Calculated properties

reaction Ir(C2H4)2(Cp)* + H* → Ir(C2H4)2* + CpH* on Ir(211) precovered with 5.5 H per nm², 1.82 nm² cell
functional: rev-vdW-DF2
remark: an earlier saddle may be higher
TS Ir···C distance (bond cleavage): 2.80 angstrom
C-H bond length in the transition state (forming bond): 1.43 angstrom
ν‡ (magnitude of the imaginary frequency, fixed slab): 640 cm^-1
net adsorbate charge at the transition state from Bader analysis: -0.20 e
ZPE correction to E<sub>a</sub>,fwd: 0.00 eV